Computed values

At the ωB97M-V//ωB97X-D3(BJ) level, the gas-phase reaction HfCpCl3 + cyclo[OSiH2OSiH2OSiH2OSiH2] → Hf(OSiH2OSiH2OSiH2OSiH2Cl)CpCl2 (second reactant: a molecular model of a siloxane ring of four Si; surface modeled: silica) shows a Eckart tunneling factor at the highest transition state (100 °C) of 1, a Eckart tunneling factor at the highest transition state (200 °C) of 1, a Eckart tunneling factor at the highest transition state (300 °C) of 1 and a Eckart tunneling factor at the highest transition state (400 °C) of 1.
According to DFT-HSE06, the vacancy–As complex (VN–AsN) in gallium(III) nitride (GaN) (charge 0, spin 1/2, about Cs symmetry, nucleus: Ga with 3 N at 1.95 to 1.97 Å and 1 Ga at 2.61 Å, 3.21 Å from the atom with the most spin) has a quadrupole coupling eQVzz/h of ⁶⁹Ga of 20.5 MHz, a field-gradient asymmetry η of 0.67, a net spin on the atom (in its Voronoi cell) of 0.100 electrons, a net s spin on the atom (in its PAW sphere) of 0.024 electrons, a net p spin on the atom (in its PAW sphere) of 0.036 electrons and a net d spin on the atom (in its PAW sphere) of 0.009 electrons.
At the optB88-vdW//rev-vdW-DF2 level, the reaction Al(EtCp)I2* → Al(EtCp)I* + I* on Al/Co-terminated CoAl(110) (remark: the same calculation in rev-vdW-DF2 missed its lab check; the barrier may be far too high, as the path may not begin at the reactant's lowest pose) shows an energy of the transition state relative to the gas-phase reactant of -3.22 eV.
At the rev-vdW-DF2 level, a 5-layer stack of MoS2 in AbA CaC BcB CbC BcB stacking (stacking listed bottom to top, anions in uppercase) (remark: not checked against measurements) shows a mean electrostatic potential at layer 2's atoms minus layer 1's (from the bottom) of 71.3 mV, a mean electrostatic potential at layer 3's atoms minus layer 2's (from the bottom) of 61.7 mV, a mean electrostatic potential at layer 4's atoms minus layer 3's (from the bottom) of -0.4 mV and a mean electrostatic potential at layer 5's atoms minus layer 4's (from the bottom) of -8.7 mV.